Calculations on the gold interstitial in o-hafnium dioxide [Pca2_1, No. 29] with HSE06 (remark: a lower state may be missing; spin-orbit coupling matters here, and is left out; the carriers may be the host's own; less sure for a partly filled d or f shell; a charge may not be stable; the host's gap may be too narrow; this method missed its lab check) yield a (4+/3+) defect level above the top of the valence band of 0.16 eV and a (4+/3+) defect level below the bottom of the conduction band of 5.91 eV. Calculations on the third transition state in the aqueous cleavage of the Ge-Ge bond of GeH(GeH3)(OH)-GeH3 (a cluster model of germanium) by OH⁻ (3 further explicit waters, etchant at 1 mol/L, associative path; at this point: H transfer) with ωB97M-V/SMD//B3LYP-D4 yield a q_IAO(central Ge) of 1.01 e and a leaving Ge atom charge (IAO) of -0.05 e. Calculations on the reaction Cl* + PH3 → PH2* + HCl on Cl-passivated Si(100)-2×1 with each dimer atom bonded to one Cl (cell footprint 1.18 nm²) with optB88-vdW//r2SCAN+rVV10 (remark: not checked against measurements) yield a reaction energy including product desorption, relative to the separated reactants of 0.45 eV. With RPBE//rev-vdW-DF2, we obtain for Ni(111) with adsorbed HCO (remark: the same calculation in rev-vdW-DF2 missed its lab check) a ΔE_form with CH4, H2O and H2 gases as the energy reference of 2.17 eV. With r2SCAN, we obtain for gallium-site zinc in wurtzite gallium(III) nitride (net charge -1 e) a d_Zn–N (3 nearest N) of 2.02 Å, a spring constant along the Zn–N axis for each of the 3 nearest N atoms of 5.3 eV/Å², a distance between Zn and its 4th closest N neighbour of 2.02 Å and a Zn–N stretching force constant for the 4th nearest N atom of 4.9 eV/Å². With transition-state theory with Eckart tunneling on ωB97M-V//ωB97X-D3(BJ) (ωB97X-V for some structures), we obtain for the gas-phase silylation MoCl5 + SiH2Cl2 → Mo(SiHCl2)Cl4 + HCl (remark: not checked against measurements) a log10 of the ratio of reaction rate to collision rate at 100 °C in the high-pressure limit of -18.5, a log10 of the ratio of reaction rate to collision rate at 200 °C in the high-pressure limit of -15.8, a log10 of the ratio of reaction rate to collision rate at 300 °C in the high-pressure limit of -14.0 and a log10 of the ratio of reaction rate to collision rate at 400 °C in the high-pressure limit of -12.7. Calculations on an interstitial N2 molecule in amorphous In-Ga-Zn oxide (In:Ga:Zn = 4:2:3) (0 charge state, N2 molecule, neither N coordinated to a metal cation) with r2SCAN (remark: a learned potential made the glass) yield a bond length d(N-N) of 1.098 Å, a highest local vibrational mode frequency of the defect (harmonic, frozen host) of 2346 cm-1 and a mean Bader charge on those nitrogen atoms of -0.05 e. Calculations on the gas-phase dissociation Sn(allyl)Me3 → Sn(allyl)Me2 + CH3 with r2SCAN-D4//ωB97X-D3(BJ) (remark: not checked against measurements) yield a BDE(0 K) of 2.62 eV.